Simulation summary

Formula & Symmetry & System & Theory & Result \\
\hline
Ba2 O9 Sr1 Ti3 & Cm, monoclinic & - & DFT-PBEsol & lattice constant a 5.623 Å; lattice constant b 16.82 Å; lattice constant c 3.955 Å; density 5.771 g/cm³; mean distance to the nearest neighbour 2.066 Å; β of the conventional cell 90.10 ° \\
AlSn & P-6m2 & - & DFT (LDA) & lowest optical phonon at the zone centre (negative if imaginary) 134.9 cm⁻¹ \\
Bi2 O6 Pb1 Zr1 & R3, rhombohedral & - & PW91 & hole mass (harmonic mean over directions) 0.835 m_e \\
Cu1 F2 & - & 2D sheet, isotropic in-plane strain of +2.4% & DFT (r2SCAN) & hole mass (harmonic mean over directions) 3.311 m_e; largest spin moment on one atom 0.755 μB; energy relative to the unstrained cell 4.292 meV/atom; mean in-plane stress, positive in tension 1.238 N/m \\